CGe2Si5 (space group #160) was studied in GFN1-xTB (tight binding), where its density of states within about 0.2 eV of the Fermi level equals 0.083 states/eV per atom.